Crystal  Space group  Case  Theory  Result  experiment
RbBaAuO2  Cmmm  -  r2SCAN  density 6.93 g/cm³; energy above competing phases 27 meV/atom; cohesive energy 4.05 eV/atom  -
Bi₂NiCrO₆  R3, no. 146  -  r2SCAN+U  density 8.67 g/cm³; energy above competing phases 62 meV/atom; states at Fermi level 0.25 per eV per atom  -
IrOsO₄  Cmmm, no. 65  -  r2SCAN  density 11.61 g/cm³; cohesive energy 5.47 eV/atom; states at Fermi level 0.19 per eV per atom  -
KCu₂VSe₄  Ama2, no. 40  -  r2SCAN  density 4.46 g/cm³; energy above competing phases -4 meV/atom; cohesive energy 3.75 eV/atom  -
NaLiCoF4  Cmcm  -  PBE  density 3.17 g/cm³; energy above competing phases 44 meV/atom; cohesive energy 4.10 eV/atom  -
brannerite-type MnV2O6  C2/m  -  r2SCAN+U  density 4.14 g/cm³; energy above competing phases -20 meV/atom  -
KFeSe₂  C2/c, no. 15  -  r2SCAN  density 3.73 g/cm³; energy above competing phases -56 meV/atom; cohesive energy 3.57 eV/atom  -
Li₃C  Fm-3m, no. 225  nonmagnetic calculation  PBE  density 1.48 g/cm³; cohesive energy 2.71 eV/atom; states at Fermi level 0.40 per eV per atom  -
Ca₁₁La₇Os₂  Amm2, no. 38  -  r2SCAN  density 3.73 g/cm³; cohesive energy 3.38 eV/atom; states at Fermi level 0.95 per eV per atom  -
MoF4  Fddd  -  r2SCAN+rVV10  density 5.05 g/cm³; energy above competing phases 28 meV/atom; cohesive energy 4.54 eV/atom  MoF4 (phase not stated): cohesive energy = 4.4 eV per atom (heats of formation)
Ac₆NiI₁₀  P-1, no. 2  -  r2SCAN+rVV10  density 5.83 g/cm³; energy above competing phases 33 meV/atom; cohesive energy 3.95 eV/atom  -
CaFeO₂Br  Cmcm, no. 63  -  r2SCAN+rVV10  density 4.33 g/cm³; energy above competing phases 33 meV/atom; cohesive energy 5.07 eV/atom  -
BaZn₂Ge₂  I4/mmm, no. 139  -  r2SCAN+rVV10  density 6.46 g/cm³; energy above competing phases -43 meV/atom; cohesive energy 3.21 eV/atom; states at Fermi level 0.15 per eV per atom  -
double perovskite Ba₂MnWO₆  -  -  r2SCAN  density 7.32 g/cm³; energy above competing phases -53 meV/atom; cohesive energy 6.03 eV/atom  -
KNi₂P  Pmmn, no. 59  -  PBE  density 3.99 g/cm³; energy above competing phases 16 meV/atom; cohesive energy 3.84 eV/atom; states at Fermi level 0.31 per eV per atom  -
Nb₃Mn₃Ge₂Sb  P-62m, no. 189  -  PBE  density 8.25 g/cm³; energy above competing phases 92 meV/atom; cohesive energy 4.99 eV/atom; states at Fermi level 0.59 per eV per atom  -